DFT results

Compound  Theory  Result
the gas-phase protolysis WO(NH2)3Cl + NH3 → WO(NH2)4 + HCl  ωB97X-D3(BJ)  reacting W-Cl bond length in reactant 1 2.47 Å; Mayer bond order (MBO) of the reactive W–Cl bond in the first reactant 0.73; first reactant's Hirshfeld charge on tungsten 0.76 e; length of the reacting H–N bond in the second reactant 1.01 Å; Mayer bond index for the H-N bond that reacts in the second reactant 1.00
ligand-exchange pathway from WO<sub>2</sub>Cl<sub>2</sub> + In(CH<sub>3</sub>)<sub>3</sub> to WO<sub>2</sub>(CH<sub>3</sub>)Cl + In(CH<sub>3</sub>)<sub>2</sub>Cl in the gas phase  ωB97X-D3(BJ)  reacting W-Cl bond length in reactant 1 2.25 Å; Mayer bond order (MBO) of the reactive W–Cl bond in the first reactant 1.09; first reactant's Hirshfeld charge on tungsten 0.78 e; length of the reacting In–C bond in the second reactant 2.15 Å; Mayer bond index for the In-C bond that reacts in the second reactant 1.03; net atomic charge of In in the second reactant from Hirshfeld analysis 0.60 e
reaction of WCl<sub>5</sub> with H<sub>2</sub>O<sub>2</sub> to form W(OOH)Cl<sub>4</sub> and HCl in the gas phase  ωB97X-D3(BJ)  reacting W-Cl bond length in reactant 1 2.30 Å; Mayer bond order (MBO) of the reactive W–Cl bond in the first reactant 1.10; first reactant's Hirshfeld charge on tungsten 0.51 e; length of the reacting H–O bond in the second reactant 0.97 Å; Mayer bond index for the H-O bond that reacts in the second reactant 0.98